| formula | space group | case | method | remark | result |
|---|---|---|---|---|---|
| BaPbNb2O6 | Fm-3m | - | GGA-PBE | - | Voigt-Reuss-Hill Poisson ratio ν_VRH 0.342; longitudinal sound speed in the polycrystalline material 5.825 km/s; speed of sound (shear waves, polycrystal) 2.855 km/s; Debye temperature from elastic constants 398.1 K |
| ScInAl4N6 | Cm | - | PET-MAD-S 1.6 (machine-learned potential) | without LO-TO splitting | highest-frequency Γ mode without LO–TO splitting 733 1/cm |
| Y3Ni13C2 | P6/mmm | - | GGA-PBE | - | magnetic moment per atom 0.11 μB per atom |
| Zr2TiPtSi4 | Pm | (001) in-plane biaxial strain of -1% | r2SCAN meta-GGA | - | cell length a 4.961 Å; cell parameter along the b axis 3.699 Å; c 7.314 Å; density 6.652 g/cm3; mean nearest-neighbor separation 2.495 Å; shortest Pt nearest-neighbour distance 2.401 Å |
| ordered Mg0.75Zn0.25O | Cmmm | - | rigid-ion Morse (force field) | - | energy relative to the P21/m phase 0.36 meV per atom |
| ordered Ti0.5Hf0.5SnO4 | P-1 | - | GGA-PBEsol | - | calculated bandgap energy 2.03 eV |
| ordered Hf0.25Zr0.25Ti0.5N | Pmmm | +1.6% (010) biaxial strain, out-of-plane dimension fixed | GGA-PBEsol | - | electronic DOS in a window of about ±0.2 eV centered on the Fermi energy 0.413 states/eV per atom; strain energy 11.22 meV per atom; mean in-plane normal stress in the tension-positive convention 10.15 GPa |
| TaVO5 | P2_1/m | under 10 GPa | TPSS | - | calculated smallest valence-to-conduction band gap at the same k-point 1.897 eV |